HSE gives Li₃TaSe₂Te₂ (space group F4̄3m, No. 216) a calculated band gap of 2.86 eV.
GGA-PBEsol predicts that GeSi₁₄C (space group P3m1, No. 156) (+1.6% uniaxial deformation along [112̄0]) has a density of states within about 0.4 eV of the Fermi level of 0.078 states/eV per atom, an energy relative to the unstrained cell of 1.975 meV/atom and a uniaxial stress, positive in tension of 2.175 GPa.